Calculated properties

When rhombohedral MgPb$_6$Ge$_7$O$_{21}$ (R$\bar{3}$) is calculated with r²SCAN+rVV10, the net magnetic moment μ is 0.00 Bohr magnetons per atom.

When rhombohedral nickel chromium sulfide NiCrS$_2$ (R3m) is calculated with r²SCAN, the net magnetic moment μ is 0.52 Bohr magnetons per atom.